## marcasite-type FeSe2, neutral vacant Fe site (Va_Fe), 24-atom cell, Fe-rich
PET-OMat-S (machine-learned potential) results
ΔEf: 1.59 eV

## Cd4HgS5 (space group Cm), neutral native Hg interstitial (Hg_i), 30-atom cell, from the pure elements
DFT-PBEsol results
remark: doubtful: it includes the strain energy of another functional's geometry
ΔEf: 1.58 eV

## Bi6Sb2Se11S, nanosheet
PBEsol+D3(BJ) results
theoretical VBM–CBM gap: 0.68 eV

## AlBNP (space group P-6m2), neutral B on the P site (B_P), under +1.5% of biaxial strain in the (0001) plane (on the ordered crystal's own axes), 48-atom cell, from the pure elements
PBEsol+D3 results
remark: doubtful: it includes the strain energy of another functional's geometry
ΔEf: 2.46 eV

## (010)-oriented TiSe surface (space group Pnma), 5.1 Å film
DFT-PBE results
density of states N(E) averaged over approximately EF ± 0.4 eV: 0.895 states/eV per atom

## ScNbPTe2 (space group R3m), nanosheet, 1 layer
PBE+D3(BJ) results
remark: doubtful
E_vac − EF: 4.53 eV

## Fe2PAsSe6 (space group Cm), nanosheet, 1 layer
rev-vdW-DF2 results
remark: doubtful
E_vac − E_CBM: 5.12 eV

## Sc2AlN3 (space group Immm), (001) surface, 9.2 Å film
DFT-PBE results
E_vac − E_CBM: 2.34 eV

## CuPt-ordered InGaP2
DFT-PBE results
K0: 66 GPa

## potarite (PdHg) (space group P4/mmm), (110) facet, 12.7 Å film
DFT-PBE results
density of states N(E) averaged over approximately EF ± 0.2 eV: 0.278 states/eV per atom

## (001)-oriented Ta4N5 surface (space group I4/m), 8.5 Å film
DFT (r2SCAN) results
density of states N(E) averaged over approximately EF ± 0.2 eV: 0.238 states/eV per atom

## Sn3GeO8 (space group Cmmm), neutral vacant O site (Va_O) (site 2 of 3), 24-atom cell
DFT-PBEsol results
average outward movement of the atoms coordinating the defect site: -0.070 angstrom
greatest distance moved by any host atom: 0.184 angstrom